DFT results

[rSCAN] trigonal Ir2BaO6 (space group P-31m, #162): D(E) averaged from about 0.2 eV below to about 0.2 eV above EF = 0.506 states/eV per atom